Simulation summary

rev-vdW-DF2//r2SCAN+rVV10 gives H2S on an isolated monolayer of WSe2 (0.66 intact molecules per nm²) (remark: not checked against measurements) an adsorption energy, defined as E(adsorbate/surface) − E(surface) − E(free adsorbate) of -0.16 eV. r2SCAN+rVV10 gives wurtzite AlN co-doped with Mg (16.7% of cation sites) and Si (16.7% of cation sites) ((0001)-oriented film at -1% biaxial strain, single Al32Mg8Si8N48 special quasirandom structure, monodomain) (remark: this method missed its lab check) an out-of-plane d33,f of a substrate-clamped film of 3.37 pm/V. rev-vdW-DF2//r2SCAN+rVV10 gives hexafluoroacetylacetone (enol) adsorbed on amorphous Si3N4 with 4.3 NH2 and 4.3 NH per nm² (coverage 0.86 per nm², reacted: split into C5HO2F6 (unbound) and H (on N), 1 O-H bond opened) (remark: not checked against measurements; one small patch, and a learned potential made the glass; the surface is metastable, as it has a lower form; other products may be lower) an adsorption energy of the reacted state relative to the gas-phase molecule (negative if exothermic) of -1.33 eV. detailed balance with unit sticking on rev-vdW-DF2 predicts that CH3NHCHCH2 adsorbed on the Co(0001) surface (remark: this method missed its lab check on binding energies) has a log10 of the thermal desorption rate constant k_des in s⁻¹ at 200 °C of 2.6, a log10 of the thermal desorption rate constant k_des in s⁻¹ at 300 °C of 5.3 and a log10 of the thermal desorption rate constant k_des in s⁻¹ at 400 °C of 7.3. r2SCAN on HSE06 geometries gives the Ti interstitial in 4H-silicon carbide (4H polytype, charge +2, spin 1, about C3v symmetry, nucleus: C with 4 Si at 1.85 to 1.89 Å, 3.96 Å from the atom with the most spin, mean of 3 alike) (remark: in a test radical the isotropic part was over 25% off the all-electron value) a ¹³C Fermi contact term a of 8.26 MHz and an axial component b of the carbon-13 hyperfine tensor (A∥ = a + 2b) of 0.71 MHz. RPBE on r2SCAN geometries predicts that zirconium in place of an tantalum atom in amorphous Ta4N5 (average over sites) (remark: not checked against measurements; a learned potential made the glass) has a substitution energy with bulk Zr and bulk Ta as reference states of -1.11 eV. r2SCAN+rVV10 predicts that the reaction Si-O + H2O → Si-OH + H-O of one molecule with one Si-O bond in carbon-bridged OSG (SiCOH) with bridging CH2:O = 1:3 (model Si32C16O48H32) (attack on Si bonded to 2 O and 2 C, cleaving one typical 1.64 Å bond to O that bridges 2 Si at 131°) (remark: barely checked against measurements; the glass is a bond-switching model; probably about 0.2 eV too low, to judge by coupled cluster on molecules; the highest of 2 saddles) has a TS energy (relative to the isolated molecule and bare glass) of 1.36 eV and a barrier height from the molecule's lowest-energy configuration adjacent to the bond of 1.95 eV. PBEsol ΔSCF on r2SCAN+rVV10 geometries gives a C atom (bonded to 3 H and C; one of 6 alike) of intact adsorbed Al(iBu)3 on SiO2(101) (α-cristobalite, single SiOH: 4.9 nm⁻²) (at a coverage of 0.61/nm²) (remark: not checked against measurements) a core-level C 1s binding-energy shift (relative to C bonded to 3 H and C in gaseous Al(iBu)3) of -0.54 eV. r2SCAN on r2SCAN+rVV10 geometries predicts that a C atom (bonded to 3 H and C) of intact adsorbed MeCHO on Ru(0001) slab with an ordered (2×2) overlayer of O adatoms in threefold hcp positions (¼ monolayer) (at a coverage of 0.99/nm²) has an initial-state Bader charge of C (no core hole) of -0.03 e. transition-state theory on PBEsol gives a single Rh adatom at an A step (with a square microfacet) of Rh(111) (remark: the same calculation in r2SCAN+rVV10 missed its lab check on barriers; only a scale, as the barrier is under 3 kT) an intralayer hop rate per path on the terrace, 400 °C of 1.2e+11 s⁻¹. r2SCAN+rVV10 gives the reaction PH3(g) → PH2* + H* (dissociative adsorption) at facing atoms of two dimer rows (bare Si and bare Si) on clean Si(001)-2×1 (2.36 nm² cell) a TS distance between the P and Si atoms that become bonded of 2.30 Å, a TS distance between the H and Si atoms that become bonded of 1.83 Å, a TS bond length of the P–H bond that is cleaved of 1.76 Å and a lower bound on ν‡ (imaginary mode, absolute value) of 868 cm-1. DFT-r2SCAN gives wurtzite-type AlN doped with calcium on 8.33% of the cation sites and oxygen on 8.33% of the anion sites (relaxed lattice parameters and positions (zero stress), one Al44Ca4N44O4 SQS, no configurational averaging) a static dielectric constant perpendicular to c at fixed strain of 8.00 and an εzz (static, z ∥ c) at constant strain of 9.79. r2SCAN+rVV10 gives a free-standing (011) film of 8 cation layers cut from antipolar orthorhombic (Pbca) HfO2 (indexed on a 10.0 × 5.2 × 5.0 Å cell, bare) (remark: this method missed its lab check) a Δd_1,2/d_bulk (cation layers counted from the surface, average of both surfaces) of -10.9 %, a Δd_2,3/d_bulk (cation layers counted from the surface, average of both surfaces) of 3.9 %, a Δd_3,4/d_bulk (cation layers counted from the surface, average of both surfaces) of -0.4 % and a Δd_4,5/d_bulk (cation layers counted from the surface, average of both surfaces) of 0.3 %. DFT-r2SCAN predicts that a free-standing 0.45 nm thick (100) film of RuAl (Pm-3m) (3 atomic layers, both faces Al-terminated, 300 K, current along [010]) (remark: not checked against measurements; magnetic here, unlike the bulk, perhaps spuriously) has a Sharvin conductance per unit width with EF shifted by -0.2 eV of 2.99 G₀/nm, a Sharvin conductance per unit width with EF shifted by -0.1 eV of 3.50 G₀/nm, a Sharvin conductance per unit width with EF shifted by +0.1 eV of 3.69 G₀/nm and a Sharvin conductance per unit width with EF shifted by +0.2 eV of 3.85 G₀/nm. harmonic transition-state theory on RPBE//rev-vdW-DF2 predicts that Mo(NH)Cl3* → MoCl3* + NH* on the Mo/N-terminated β-Mo2N(001) surface (remark: the program warned about an electronic state; a much lower path may exist) has a log10(k1/s⁻¹), forward step, T = 200 °C of -2.2, a log10(k1/s⁻¹), forward step, T = 300 °C of 0.4 and a log10(k1/s⁻¹), forward step, T = 400 °C of 2.2. ωB97X-D3(BJ) predicts that gaseous Rh(O)H2⁺ (triplet, rearranged, cation of: dihydridooxorhodium) has a Rh–O distance of 1.645 Å and a minimum interatomic separation between Rh and H of 1.850 Å.